First-principles data

crystal & case & functional & remark & log10 of the reverse rate constant in s⁻¹ at 300 °C, per site at unit coverages \\
\hline
reaction Ru(PhEt)(chd)* → Ru(cyclo[C(CHCH3)CHCHCHCHCH])(chd)* + H* on Ru(0001) & PhEt: ethylbenzene, chd: 1,3-cyclohexadiene & harmonic transition-state theory on optB88-vdW//rev-vdW-DF2 & the same calculation in rev-vdW-DF2 missed its lab check on barriers; an adsorbate's ring lies on the surface, and has nearly left its metal & -11.6 \\
MoCl5(ads) → MoCl4(ads) + Cl(ads) on Mo(321) at a Cl precoverage of 7.2 nm⁻² & cell cross-section 1.11 nm^2 & harmonic transition-state theory on r2SCAN+rVV10//rev-vdW-DF2 & the same calculation in rev-vdW-DF2 missed its lab check on clean surfaces' barriers; the layer rearranges into a higher form than its reference, and a lower one may exist; an adsorbed state may be short-lived; it may split as it lands; the barrier may be too high, as the path starts above the reactants' lowest state; no saddle was found on the path & -8.4 \\
reaction Rh(MeCp)* + O* → Rh(cyclo[C(CH2)CHCHCHCH])* + OH* on Rh(100) & - & harmonic transition-state theory on RPBE//rev-vdW-DF2 & an adsorbate's ring lies on the surface, and has nearly left its metal; the barrier may be far too high, as the path may not begin at the reactant's lowest pose & 0.5 \\